Computed values

r2SCAN meta-GGA gives a neutral vacancy on the Mg sublattice (site 2 of 2) in Mg2 O6 Si1 Ti1 [R3] (40-atom cell) a calculated largest spacing between adjacent energy levels near the Fermi level of 3.635 eV and a calculated electronic gap between occupied and empty levels of 0.000 eV.

HSE03 predicts that a neutral native Zn interstitial in Mg3 S4 Zn1 [Pm-3m] (32-atom cell) has a calculated largest spacing between adjacent energy levels near the Fermi level of 0.441 eV and a calculated electronic gap between occupied and empty levels of 0.441 eV.

HSE06 hybrid DFT gives Si-site In in zinc-blende SiC (1 in 16) a calculated largest spacing between adjacent energy levels near the Fermi level of 1.901 eV, a calculated electronic gap between occupied and empty levels of 0.000 eV, a total spin moment m$_{s}$ of the cell of 1 Bohr magnetons and a maximum local spin moment of 0.078 Bohr magnetons. Experimentally, undoped SiC (3C, F-43m) has a band gap of 2.2 eV (bulk).

GGA-PBEsol gives N2 O1 Ti1 Zr1 [Cc] a calculated largest spacing between adjacent energy levels near the Fermi level of 1.615 eV and a calculated electronic gap between occupied and empty levels of 1.615 eV.

HSE06 hybrid DFT gives N substituting for O (next to 2 La, 2 Lu and 1 Y) in La2YLuO6 [Pm] (1 in 24) (remark: doubtful) a calculated largest spacing between adjacent energy levels near the Fermi level of 2.317 eV.

PBEsol0 predicts that S-site Sb (next to 2 Cd and 2 Hg) in Cd2 Hg1 S3 [Cm] (1 in 15) (remark: doubtful) has a calculated largest spacing between adjacent energy levels near the Fermi level of 1.102 eV and a total spin moment m$_{s}$ of the cell of 1 Bohr magnetons.

HSE06 hybrid DFT gives a two-dimensional (2D) nanosheet of Bi1 I6 La1 a calculated largest spacing between adjacent energy levels near the Fermi level of 3.898 eV and a calculated electronic gap between occupied and empty levels of 3.898 eV.

HSE06@PBE gives C4 Ge1 Si5 [I-4] a calculated largest spacing between adjacent energy levels near the Fermi level of 1.650 eV and a calculated electronic gap between occupied and empty levels of 1.650 eV.

PBEsol+D3(BJ) predicts that SiGeN2O [P21] has a calculated largest spacing between adjacent energy levels near the Fermi level of 3.832 eV and a calculated electronic gap between occupied and empty levels of 3.832 eV.

PBE0@PBE gives a neutral Sn antisite on the Hf site (8-fold site) in Hf2 O8 Si1 Sn1 [I-4m2] (24-atom cell) a calculated largest spacing between adjacent energy levels near the Fermi level of 4.831 eV and a calculated electronic gap between occupied and empty levels of 4.831 eV.

r2SCAN+rVV10 gives Al2 Ga3 Sb5 [I-4m2] a calculated largest spacing between adjacent energy levels near the Fermi level of 0.861 eV and a calculated electronic gap between occupied and empty levels of 0.861 eV. Experiment gives Al0.4Ga0.6Sb (alloy, F-43m) a band gap of 1.16 eV (300 K, cast ingot, p-type 8.6e17 to 2.8e18 cm-3, optical).

GGA-PBEsol predicts that Hg1 K4 P2 [R-3m] has a calculated largest spacing between adjacent energy levels near the Fermi level of 0.982 eV and a calculated electronic gap between occupied and empty levels of 0.982 eV.